DFT results

r2SCAN gives an O atom (bonded to 1 In and 3 Zn; 3.39 Å from the defect) at interstitial H (charge -1; as a hydroxyl; nearest metals Zn at 2.4 Å, Zn at 2.4 Å, Zn at 2.7 Å, Zn at 2.8 Å and Zn at 2.9 Å) in a-InZnO (In:Zn = 1:3) (remark: not checked against measurements; a learned potential made the glass; it may ionize in a larger cell; metals trap two of the electrons, and in HSE06 such forms are almost never as stable as charge +1; includes a lasting rearrangement of the glass; without the cell's charged background, about 0.2 eV higher per unit of positive charge; with the core hole its sign may differ) an O 1s binding energy shift in the initial-state approximation, relative to the O mean in the pristine film of -0.34 eV and an initial-state ΔBE(O 1s) vs. the same atom without the defect of -0.07 eV. r2SCAN gives an O atom (bonded to 3 Zn; 3.72 Å from the defect) at interstitial H (charge -1; as H on metal; nearest metals Zn at 1.6 Å, Zn at 1.8 Å, Zn at 3.1 Å, Zn at 3.2 Å and Ga at 3.3 Å) in a-GaZnO (Ga:Zn = 1:5) (remark: not checked against measurements; a learned potential made the glass; usually not the lowest form at this charge; without the cell's charged background, about 0.2 eV higher per unit of positive charge; with the core hole its sign may differ) an O 1s binding energy shift in the initial-state approximation, relative to the O mean in the pristine film of -0.47 eV and an initial-state ΔBE(O 1s) vs. the same atom without the defect of 0.07 eV.